First-principles data

| Compound | Space group | Theory | Energy above competing phases [meV/atom] |
|---|---|---|---|
| PtS₂Tl₂ | Pbam, #55 | r²SCAN+rVV10 | 21 |